Simulation summary

## hexagonal Ta2CrB6 (P6/mmm, no. 191)
r2SCAN+rVV10 results
formation energy: -0.62 eV per atom

## orthorhombic Rb2SiAs2 (Ibam, no. 72)
r2SCAN+rVV10 results
formation energy: -0.58 eV per atom